First-principles data

When K3La2CeTe6 [C2/m] is calculated with r2SCAN+rVV10 shifted to the HSE06 gap, the calculated blueshift of the absorption onset from the bandgap is 1.42 eV, the direct absorption onset at α = 10 μm⁻¹ is 4.02 eV, the absorption coefficient at 589 nm from direct transitions is 0.00 per μm and the limiting efficiency of a 0.5-micrometre-thick solar cell based on the direct absorption spectrum is 2.2 %.
We ran r2SCAN+SOC on AuGaS2 [Fdd2] and found that its spin-splitting energy ΔE (VB) is 54 meV, its spin-splitting energy ΔE (CB) is 12 meV and its coefficient α of the linear-in-k spin splitting in the conduction band is 0.50 eV Å.
We ran r2SCAN+U shifted to the HSE06 gap on BiCoIrO6 [P42nm] and found that its long-wavelength limit of the optical refractive index n_∞ is 3.52, its high-frequency dielectric constant is 12.4, its refractive index at 589 nm is 3.18, its birefringence in the long-wavelength limit is 0.684, its birefringence Δn at 589 nm is 0.873 and its direct absorption onset at α = 1 μm⁻¹ is 1.07 eV.
We ran DFT (r2SCAN) on Mg3Ni2 [R-3] and found that its reflectivity (450 nm) is 62 %, its reflectivity (550 nm) is 56 %, its reflectivity (633 nm) is 61 % and its reflectivity (650 nm) is 62 %.
We ran DFT (r2SCAN) on Mn5Al [Cmmm] and found that its volume is 14.7 Å^3/atom.
When ZrAg2 [P6/mmm] is calculated with DFT (r2SCAN), the reflectivity (450 nm) is 62 %, the reflectivity (550 nm) is 65 %, the reflectivity (633 nm) is 64 % and the reflectivity (650 nm) is 64 %.
When Ca2YSn9 [P4/mmm] is calculated with DFT (r2SCAN) (remark: metallic, and in good metals electrons carry most of the heat), the ratio of bulk modulus to shear modulus is 2.09, the longitudinal sound velocity is 3.69 km s⁻¹, the transverse wave speed c_T is 1.99 km s⁻¹, the v_m is 2.22 km s⁻¹, the Debye temperature is 223 K and the κ_ph,min is 0.48 W/m·K.
We ran DFT (r2SCAN) on Nb4V3Rh [P4/mmm] and found that its volume is 15.7 Å^3/atom.